Calculated properties

Cu2ThO4 (I41/a) / r2SCAN meta-GGA / bulk modulus B: 179 GPa
Ba2CrRuO6 (R-3m, #166) / r2SCAN meta-GGA / bulk modulus B: 116 GPa
CoPdSb2 (P-3m1, #164) / r²SCAN+rVV10 / bulk modulus B: 125 GPa
Fe7Co8Sb (Pm-3m) / r2SCAN meta-GGA / bulk modulus B: 185 GPa